Computed values

single Pb atom on suspended single-layer GaSe with one V_Se in the top face (adsorption site on approach from below) was studied in r2SCAN+rVV10 (remark: this method missed its lab check), where its height relative to the layer mid-plane (negative below) equals -4.54 angstrom.
Within r2SCAN+rVV10, single Ca atom on free-standing monolayer 1H-MoSe₂ with one Se of the top layer substituted by O (adatom arriving from the upper side, at its relaxed position) (remark: this method missed its lab check) is found to have a height relative to the layer mid-plane (negative below) of 2.93 angstrom.
Within r2SCAN+rVV10, one Ga atom on free-standing monolayer 1T-PtSe2 with one Pt vacancy (where it lands from below) (remark: this method missed its lab check) is found to have a height relative to the layer mid-plane (negative below) of -1.05 angstrom.